DFT results

formula; space group; system; method; result
tetragonal As3GeTi2; P-4m2; -; PET-MAD-S 1.6 (machine-learned potential); "Hill shear modulus 61.64 GPa; modulus of elasticity (Hill average) 154.3 GPa; elastic constant C11 171.9 GPa; elastic constant C12 86.24 GPa; elastic constant C13 52.45 GPa; elastic constant C33 204.5 GPa"
orthorhombic AsIrTe; Pmn21; -; r2SCAN meta-GGA; "Hill shear modulus 88.26 GPa; modulus of elasticity (Hill average) 220.1 GPa; ν_VRH 0.247; longitudinal wave speed cL in a polycrystal 4.983 km/s; transverse wave speed cT in a polycrystalline solid 2.890 km/s"
Mn3Co3Ni4; P3m1; -; MACE-MPA-0 (machine-learned potential); "Hill shear modulus 78.92 GPa; modulus of elasticity (Hill average) 206.1 GPa; elastic constant C11 294.3 GPa; elastic constant C12 152.0 GPa; elastic constant C13 86.99 GPa; elastic constant C33 349.6 GPa"
cubic Cu4ZnZr; F-43m; -; PET-OMat-S (machine-learned potential); "Hill shear modulus 52.47 GPa; modulus of elasticity (Hill average) 138.2 GPa; elastic constant C11 172.8 GPa; elastic constant C12 102.3 GPa; elastic constant C44 68.51 GPa; ν_VRH 0.317"
Mg3Hg2Zn3S8; P3m1; -; PET-OMat-S (machine-learned potential); "Hill shear modulus 21.41 GPa; modulus of elasticity (Hill average) 57.13 GPa; elastic constant C11 85.60 GPa; elastic constant C12 43.46 GPa; elastic constant C13 39.44 GPa; elastic constant C33 101.8 GPa"
VTi5Al2; R-3m; -; MACE-MPA-0 (machine-learned potential); "Hill shear modulus 41.72 GPa; modulus of elasticity (Hill average) 112.7 GPa; elastic constant C11 199.8 GPa; elastic constant C12 93.83 GPa; elastic constant C13 78.73 GPa; elastic constant C33 230.6 GPa"
Eu2YAl6Ge6; P-31m; -; PET-OMat-S (machine-learned potential); "Hill shear modulus 34.08 GPa; modulus of elasticity (Hill average) 86.78 GPa; elastic constant C11 108.5 GPa; elastic constant C12 37.27 GPa; elastic constant C13 45.43 GPa; elastic constant C33 100.6 GPa"
rhombohedral BiLiO6Sc2; R3; R3 ordering, 12% unlike pairs; DFT (PBEsol); "Hill shear modulus 49.82 GPa; modulus of elasticity (Hill average) 127.1 GPa; elastic constant C11 203.4 GPa; elastic constant C12 94.45 GPa; elastic constant C13 45.78 GPa; elastic constant C33 120.7 GPa"
monoclinic HfK2Li2Te4; C2/m; -; PET-OMAD-S+D3(BJ) (machine-learned potential); "Hill shear modulus 18.91 GPa; modulus of elasticity (Hill average) 47.09 GPa; ν_VRH 0.245; longitudinal wave speed cL in a polycrystal 3.236 km/s; transverse wave speed cT in a polycrystalline solid 1.881 km/s; θD from the mean sound velocity 207.2 K"
LuScNb2Si2; Ima2; -; PET-OMAD-S (machine-learned potential); "Hill shear modulus 42.15 GPa; modulus of elasticity (Hill average) 111.6 GPa; highest Γ-point phonon frequency of the simulation cell 322.9 1/cm; ν_VRH 0.324; longitudinal wave speed cL in a polycrystal 4.854 km/s; transverse wave speed cT in a polycrystalline solid 2.479 km/s"
trigonal Al3O14SbSi2Sr3; P321; -; DFT (PBEsol); "Hill shear modulus 50.35 GPa; modulus of elasticity (Hill average) 130.9 GPa; elastic constant C11 157.8 GPa; elastic constant C12 74.52 GPa; elastic constant C13 79.45 GPa"
rhombohedral La2O6SrTa; R-3; -; SevenNet-l3i5 (machine-learned potential); "Hill shear modulus 31.00 GPa; modulus of elasticity (Hill average) 82.30 GPa; elastic constant C11 159.2 GPa; elastic constant C12 78.99 GPa; elastic constant C13 47.33 GPa; elastic constant C33 91.98 GPa"